First-principles data

According to LDA, a sheet of Ni2SbTe2 [P63/mmc] (1 layer) has a heat of formation of -0.15 eV per atom. At the HSE06 level, the (11-20) Ge3 Si2 Sn1 surface [P3m1] (hydrogen-terminated film, 4.0 Å thick) shows a CBM depth below vacuum of 2.61 eV.